Calculated properties

Task: estimate the DFT (r2SCAN) result for CrPTa in No. 62.
Answer: sizes of spin moments (with spin-orbit coupling, Cr) 1.67 μB and net spin moment (with spin-orbit coupling) 1.77 μB per formula unit

Task: estimate the DFT (r2SCAN) result for Fe3Pt in No. 47.
Answer: sizes of spin moments (with spin-orbit coupling, Pt) 0.46 μB and net spin moment (with spin-orbit coupling) 9.23 μB per formula unit